LAK on r2SCAN geometries run on In-doped wurtzite CdSe (P6₃mc) with 6.25% of the Cd sites replaced by In (1.1×10²¹ cm⁻³), ordered doping with neutral centers, lattice parameters constrained to undoped r2SCAN+rVV10 values, excluding spin-orbit coupling (remark: the same calculation in HSE06 missed its lab check; the mass is rough, as the band is strongly mixed) finished: optical effective mass of the conduction electrons = 0.505 m0, intraband plasma frequency = 1.73 eV